Calculated properties

[r2SCAN meta-GGA] Mg1 Rh1 Ru1 V1 (F-43m, no. 216): calculated band gap = 0.00 eV
[HSE06 hybrid DFT] Pr(NO3)3·6H2O (P-1, no. 2) (remark: 4f levels left out): calculated band gap = 5.36 eV
[HSE06 hybrid DFT] Ca1 Cl6 Ga1 Np1 (P-31c, no. 163): calculated band gap = 3.85 eV
[HSE06 hybrid DFT] As1 Bi2 S2 (C2/m, no. 12): calculated band gap = 0.68 eV
[r2SCAN meta-GGA] Pd4 Se2 Te3 (C2/m, no. 12): calculated band gap = 0.00 eV
[HSE06 hybrid DFT] F1 P3 Sr5 (P6_3/mcm, no. 193): calculated band gap = 1.51 eV
[HSE06 hybrid DFT] Cr1 Mo1 O3 (R-3, no. 148): calculated band gap = 2.80 eV
[HSE06 hybrid DFT] La2 O6 Sc1 Tl1 (P2_1/c, no. 14): calculated band gap = 4.21 eV
[r²SCAN+rVV10] Br4 Cs3 Ga1 (Pmn2_1, no. 31): calculated band gap = 3.54 eV
[r²SCAN+U] MgZn2MnO4 (I-42m): calculated band gap = 1.30 eV
[HSE06 hybrid DFT] CsTl5Br6 (C2/m): calculated band gap = 3.31 eV
[r2SCAN meta-GGA] Ba3LaCd4 (P4/mmm): calculated band gap = 0.00 eV